Computed values

Compound & System & Method & Remark & Result \\
\hline
the reaction CCHCHC* → 2 CHC* on Ru(10-15) & - & RPBE//rev-vdW-DF2 & - & barrier height from the adsorbed reactant to the transition state 0.88 eV \\
CCCC* → 2 C2* on Si-terminated NbSi$_2$(10$\bar{1}$2) & - & optB88-vdW//rev-vdW-DF2 & the same calculation in rev-vdW-DF2 missed its lab check & barrier height from the adsorbed reactant to the transition state 1.33 eV \\
HCO* → CH* + O* on the Mo/N-terminated β-Mo$_2$N(001) surface & - & r²SCAN+rVV10//rev-vdW-DF2 & the same calculation in rev-vdW-DF2 missed its lab check & barrier height from the adsorbed reactant to the transition state 1.25 eV \\
reaction AlH3(N(CH3)3)* → AlH2(N(CH3)3)* + H* on Mo(110) precovered with 5.3 Br per nm² & 1.12 nm² cell & RPBE//rev-vdW-DF2 & the layer rearranges into a higher form than its reference, and a lower one may exist; it may split as it lands & barrier height from the adsorbed reactant to the transition state 0.22 eV \\
the reaction Al(CH3)2Cl2* → Al(CH3)2Cl* + Cl* on Al-terminated Al3Ta(110) & - & rev-vdW-DF2 & this method missed its lab check; an earlier saddle may be higher & barrier height from the adsorbed reactant to the transition state 0.59 eV \\
the reaction SiCl4* → SiCl3* + Cl* on Si-terminated CoSi2(111) & - & RPBE//rev-vdW-DF2 & the reactant is unbound in this method, so this means little & barrier height from the adsorbed reactant to the transition state 1.40 eV \\
dissociation of adsorbed TiNF into adsorbed TiF and adsorbed N on the N/Ti-terminated (100) surface of TiN & - & r²SCAN+rVV10//rev-vdW-DF2 & the same calculation in rev-vdW-DF2 missed its lab check; the top lies below the separated reactants or products & barrier height from the adsorbed reactant to the transition state 3.11 eV \\
the reaction OH* → H* + O* on Si-terminated Mo3Si(110) & - & rev-vdW-DF2 & this method missed its lab check & barrier height from the adsorbed reactant to the transition state 1.01 eV \\
the reaction Rh(C2H4)(Cp)* → Rh(C2H4)* + (Cp)* on Al/Rh-terminated RhAl(110) & - & optB88-vdW//rev-vdW-DF2 & the same calculation in rev-vdW-DF2 missed its lab check & barrier height from the adsorbed reactant to the transition state 0.30 eV \\
CH$_2$CHCHCH$_2$* dissociation to CH$_2$CHCCH$_2$* + H* at the (211) surface of iridium & - & rev-vdW-DF2 & this method missed its lab check & barrier height from the adsorbed reactant to the transition state 0.84 eV; energy of the activated complex relative to the reactant in the gas phase -2.54 eV \\
dissociation step *CH$_3$C → *CH$_3$ + *C on the (100) facet of HfN terminated by both Hf and N & - & rev-vdW-DF2 & this method missed its lab check; the program warned about an electronic state & barrier height from the adsorbed reactant to the transition state 1.37 eV \\
Cl scission step SiCl$_2$OC(CH$_3$)(CHC(CH$_3$)(O))* → SiClOC(CH$_3$)(CHC(CH$_3$)(O))* + Cl* on the Si termination of NiSi$_2$(111) & - & optB88-vdW//rev-vdW-DF2 & the same calculation in rev-vdW-DF2 missed its lab check & barrier height from the adsorbed reactant to the transition state 0.72 eV \\
reaction Ta(NH2)(Cp)* → Ta(Cp)* + NH2* on N-terminated ε-TaN(10-11) & - & optB88-vdW//rev-vdW-DF2 & the same calculation in rev-vdW-DF2 missed its lab check & barrier height from the adsorbed reactant to the transition state 0.49 eV \\
formation of cyclo[CH(Si)CHCHCHCH]* and H* from cyclo[CH(SiH)CHCHCHCH]* on the Si termination of tetragonal MoSi$_2$(112) & - & RPBE//rev-vdW-DF2 & the surface itself rearranges; the barrier may be too low, as DFT didn't follow the whole path & barrier height from the adsorbed reactant to the transition state 0.66 eV \\
the reaction SiCl2F2* → SiClF2* + Cl* on Si-terminated TaSi2(10-12) & - & optB88-vdW//rev-vdW-DF2 & the same calculation in rev-vdW-DF2 missed its lab check & barrier height from the adsorbed reactant to the transition state 0.69 eV; energy of the activated complex relative to the reactant in the gas phase 0.27 eV \\
surface step AlH$_2$(N(CH$_3$)$_3$)* → AlH$_2$* + N(CH$_3$)$_3$* on the Al/Ni-terminated NiAl(110) surface & - & RPBE//rev-vdW-DF2 & - & barrier height from the adsorbed reactant to the transition state 0.56 eV \\
the reaction cyclo[CH(O)CHCHCHCHCHCHCH]* → cyclo[C(O)CHCHCHCHCHCHCH]* + H* on Cu(111) & - & RPBE//rev-vdW-DF2 & - & barrier height from the adsorbed reactant to the transition state 0.55 eV \\
elementary step NH$_3$* → NH$_2$* + H* on NH-covered Rh(111) with 7.9 preadsorbed NH per nm² & 1.01 nm² cell & r²SCAN+rVV10//rev-vdW-DF2 & the same calculation in rev-vdW-DF2 missed its lab check on clean surfaces' barriers; the layer rearranges into a higher form than its reference, and a lower one may exist; the slab's lower magnetic state isn't used & barrier height from the adsorbed reactant to the transition state 1.15 eV; E$_a$ of the reverse step, with the products adsorbed apart as the reference 0.58 eV; energy of the activated complex relative to the reactant in the gas phase 0.78 eV \\
cyclo[CH$_2$CH$_2$CHCHCH]* dissociation to CpH* and H* over Al/Ir-terminated IrAl(110) & - & r²SCAN+rVV10//rev-vdW-DF2 & the same calculation in rev-vdW-DF2 missed its lab check & barrier height from the adsorbed reactant to the transition state 0.74 eV \\
the reaction Al(CH3)2ClI* → Al(CH3)2I* + Cl* on Al/Sc-terminated Al3Sc(111) & - & r²SCAN+rVV10//rev-vdW-DF2 & the same calculation in rev-vdW-DF2 missed its lab check & barrier height from the adsorbed reactant to the transition state 0.34 eV \\
SiFI$_2$(ads) → SiFI(ads) + I(ads) on C54-TiSi$_2$(131) (Si/Ti termination, a < b < c) & - & rev-vdW-DF2 & this method missed its lab check; the barrier may be far too high, as the path may not begin at the reactant's lowest pose & barrier height from the adsorbed reactant to the transition state 0.30 eV \\
reaction Cu(hfac)(vtms)* → Cu(hfac)* + vtms* on Al-terminated θ-CuAl2(001) & hfac: hexafluoroacetylacetonate, vtms: vinyltrimethylsilane, SiC5H12 & r²SCAN+rVV10//rev-vdW-DF2 & the same calculation in rev-vdW-DF2 missed its lab check; it probably has a faster way to split; only an estimate, as no saddle converged & barrier height from the adsorbed reactant to the transition state 1.08 eV; energy of the activated complex relative to the reactant in the gas phase -2.47 eV \\
the reaction CHOH* → CH* + OH* on Si-terminated Mo5Si3(110) & - & r²SCAN+rVV10//rev-vdW-DF2 & the same calculation in rev-vdW-DF2 missed its lab check & barrier height from the adsorbed reactant to the transition state 0.04 eV \\
N$_2$H$_4$* dissociation to 2 NH$_2$* on W(110) & - & rev-vdW-DF2 & this method missed its lab check & barrier height from the adsorbed reactant to the transition state 0.25 eV; energy of the activated complex relative to the reactant in the gas phase -1.59 eV \\